DFT results

According to r²SCAN, face-centered cubic Ru has an elastic constant C44 of 267.1 GPa, a ν (Hill average) of 0.249, a longitudinal sound speed in the polycrystalline material of 6.983 km s⁻¹, a shear sound speed (polycrystalline) of 4.038 km s⁻¹ and a Debye temperature from elastic constants of 559.6 K. In the lab, Ru (A3, P63/mmc) shows a Debye temperature of 580 K. In the lab, Ru (P63/mmc) shows a longitudinal speed of sound of 6728 m/s (polycrystal, 293 K). In the lab, Ru (hcp, P63/mmc) shows a Poisson's ratio of 0.25 (298 K, annealed) and a transverse speed of sound of 3.74 km/s.